Computed values

Crystal	System	Method	Remark	Result
dissociation of adsorbed CHCHO into adsorbed C2H2 and O on Mo(111)	-	harmonic transition-state theory on optB88-vdW//rev-vdW-DF2	the same calculation in rev-vdW-DF2 missed its lab check on barriers	log10(k1/s⁻¹), forward step, T = 200 °C 5.4; log10(k1/s⁻¹), forward step, T = 300 °C 6.6; log10(k1/s⁻¹), forward step, T = 400 °C 7.5; lg(k_rev/s⁻¹) at 300 °C, site-normalised, unit coverages -2.9
[NbOF3(OH)2]²⁻(aq)	octahedral, singlet	B3LYP-D4/C-PCM with no outer waters	-	highest normal-mode frequency (harmonic) 3802 cm-1
the gas-phase dissociative electron attachment e⁻ + RhCp(C2H4)2 → Rh(C2H4)2 + Cp⁻	-	PBE0-D3(BJ)//ωB97X-D3(BJ)	not checked against measurements	thermodynamic energy threshold E_thr at 0 K 1.62 eV
otherwise H-passivated Si(001)-2×1 surface	reaction SiH2* → Si* + H2(g) (elimination from an adsorbed fragment; the group's H leaves with one of its own H atoms) bridging the two atoms of one dimer (Si and Si), 2.36 nm² cell	transition-state theory on HSE06-D3(BJ)//r²SCAN+rVV10	not checked against measurements; a higher saddle may lie on the way	log10[k(400 °C)/s⁻¹] 0.2; log10[k(600 °C)/s⁻¹] 3.4; log10[k(800 °C)/s⁻¹] 5.4; log10[k(1000 °C)/s⁻¹] 6.8